V₄LiO₁₀ in P1 / r²SCAN+U / volume 14.0 Å³ per atom
CsYSe₂O₆ in Pa-3 / Boltzmann equation in r²SCAN / off-diagonal fraction κ_OD/κ_L at 300 K (BTE, r2SCAN) 29.20 % / ratio of largest to smallest principal lattice thermal conductivity at 300 K from the phonon Boltzmann equation at the r²SCAN level 1.00 / lattice thermal conductivity along the least conductive direction at 300 K (r2SCAN) 0.97 W/(m K) / average frequency-normalised phonon linewidth at 300 K (Boltzmann transport, r2SCAN) 4.50 % / r2SCAN BTE lattice thermal conductivity at 300 K, averaged over x, y and z 0.97 W/(m K)
Fe14CoAl in Cmmm / r2SCAN / calculated density 7.68 g cm⁻³ / energy relative to competing phases 10 meV atom⁻¹ / cohesive energy E_c 4.68 eV per atom / DOS at the Fermi level 0.48 per eV per atom
FeBe5 in F-43m / r2SCAN / modulus of rigidity 126 GPa / Young's modulus E 284 GPa
tetragonal thallium monoselenide in I4/mcm / r²SCAN+rVV10 / enthalpy of formation -0.37 eV per atom [expt.: formation enthalpy = -61 kJ/mol (α, 298.15 K, electrochemical cell)]
Y3Te2S in P-3m1 / r²SCAN+rVV10 / calculated density 5.87 g cm⁻³ / energy relative to competing phases 70 meV atom⁻¹ / cohesive energy E_c 5.30 eV per atom / DOS at the Fermi level 0.69 per eV per atom
Sn₃AgCs in I4mm / r²SCAN+rVV10 / calculated density 6.60 g cm⁻³ / energy relative to competing phases 50 meV atom⁻¹ / cohesive energy E_c 3.04 eV per atom / DOS at the Fermi level 0.44 per eV per atom
Sc₆CP₂ in P2₁/c / PBEsol / calculated density 3.54 g cm⁻³ / energy relative to competing phases -9 meV atom⁻¹ / DOS at the Fermi level 0.81 per eV per atom
clinopyroxene CoCaSi₂O₆ / PBEsol+DMFT at 600 K with no U on the anions, paramagnetic, at long wavelengths / n(ω→0) from DMFT 1.799
SnHg₂SiP₄ in I-4 / Boltzmann equation in r²SCAN / off-diagonal fraction κ_OD/κ_L at 300 K (BTE, r2SCAN) 2.84 % / ratio of largest to smallest principal lattice thermal conductivity at 300 K from the phonon Boltzmann equation at the r²SCAN level 1.22 / 300 K lattice thermal conductivity (LTC) in the lowest-κ direction from r2SCAN Boltzmann transport calculations 1.74 W/(m K) / average frequency-normalised phonon linewidth at 300 K (Boltzmann transport, r2SCAN) 1.41 % / r2SCAN direction-averaged lattice thermal conductivity κ_L at 300 K 1.99 W/(m K)
Ca5P8 in C2/m, (010) surface / r2SCAN / surface formation energy 0.72 J/m2
zirconium tin carbide MAX phase / the Boltzmann equation for a metal (on r²SCAN's electron-phonon coupling, with PBEsol's spin-orbit correction) / electronic mean free path ℓ at T = 300 K from r²SCAN, with any spin–orbit coupling correction included 8.8 nm / phonon-limited electrical resistivity at 300 K 17.93 μΩ cm / ρ(300 K) for 8 nm × 8 nm wire (r2SCAN, SOC-corrected where applicable) 26.1 μΩ cm / Drude relaxation time at 300 K (r2SCAN, with any spin-orbit correction) 11.5 fs / maximum-to-minimum directional resistivity ratio from r2SCAN with any spin-orbit coupling correction 2.27 / ρ_ph(300 K) along the best-conducting direction (r2SCAN, SOC-corrected where applicable) 14.59 μΩ cm
Sr3(BO3)As in P63/mmc / r²SCAN+rVV10 / enthalpy of formation -2.64 eV per atom
TiCuSiAs in P4/nmm / r2SCAN / net magnetization 0.00 μ_B/atom
Rh₃Sr₄C₅ in C2/m / r2SCAN / enthalpy of formation -0.25 eV per atom
Al₄GeO₇ in Pmn2₁ / HSE06 / lattice thermal conductivity along the most conductive direction at 300 K from the Boltzmann transport equation with HSE06 9.19 W/(m K)